DFT results

PBEsol predicts that La₆Al₂O (Fm3̄m) (uniaxially strained by +0.75% along [110]) has a cell volume per atom of 27.3 Å3/atom. MACE-MPA-0 (machine-learned potential) gives InGa₅Te₄ (Cm) a transverse wave speed c_T in a polycrystalline solid of 1.700 km/s and a Debye temperature from elastic constants of 187.5 K. SCAN predicts that half-Heusler ZrRhBi has a cell volume per atom of 21.6 Å3/atom. LDA gives ScPdAs (F-43m) a cell volume per atom of 18.0 Å3/atom. PBEsol predicts that Ba₂Ag₂AsBi (P6̄m2) (remark: without LO-TO splitting) has a highest optical phonon frequency at Γ of 157 cm-1. HSE06 predicts that Cs2RbTlCl4 (I4/mmm) has a lowest zone-center optical phonon frequency (negative if imaginary) of -50.15 cm-1. PBEsol predicts that InBNP (R3m) has a bulk modulus of 136 GPa. WC gives BaSrLa₂Au₈ (Immm) a near-Fermi-level density of states (DOS, window half-width ≈ 0.4 eV) of 0.559 states/eV per atom. HSE06 predicts that MgAg2SnTe4 (I-42m) (remark: doubtful: it includes the strain energy of another functional's geometry) has an E_form of -0.43 eV atom⁻¹. r2SCAN predicts that Sr₅SSe₄ (I4/mmm) has a lowest zone-center optical phonon frequency (negative if imaginary) of 44.43 cm-1, a ⟨ε_∞⟩ of 4.606, a long-wavelength index of refraction (isotropic average) of 2.146 and an optical anisotropy Δn (n_e − n_o) of -0.001. MACE-MPA-0 (machine-learned potential) predicts that CoMn₃Ni₄ (P4/mmm) (remark: not the ground state; without LO-TO splitting) has a highest optical phonon frequency at Γ of 246 cm-1. OFR2 gives Rb₂CrF₄ (I4/mmm) a near-Fermi-level density of states (DOS, window half-width ≈ 0.2 eV) of 0.129 states/eV per atom, a spin polarization around the Fermi energy of 99.98 % and a largest single-site spin moment (m_max) of 3.741 μ_B.